We ran HSE06 on triclinic Ba2O24Ti11 (No. 2) and found that its calculated band gap is 4.24 eV.